DFT results

* cubic Cs4SiBr3 in I-43m, cubic: diffusion Monte Carlo on cohesion (with LDA's fixed nodes, against r²SCAN) correction by diffusion Monte Carlo to the cohesive energy 0.14 eV per atom
* tetragonal Li2Mn3Rh2O10 in I4_1, tetragonal: r²SCAN+U volume 10.4 Å³ per atom
* monoclinic LaMg3N3 in Pc, monoclinic: r2SCAN magnetic moment 0.00 μB per atom
* (111) full-Heusler Co2MnSi surface: r2SCAN surface energy 2.81 J/m²
* Ni2Sb2Te5 in P3: r2SCAN volume 28.1 Å³ per atom
* triclinic CoSbF6 in P-1, triclinic: r²SCAN+U+rVV10 volume 13.0 Å³ per atom
* rhombohedral MgWN2 in R3m, rhombohedral: r2SCAN shear modulus 202 GPa, Young's modulus 486 GPa
* trigonal silver fulminate (AgCNO) in R-3, rhombohedral: r²SCAN+rVV10 shear modulus 7 GPa, Young's modulus 19 GPa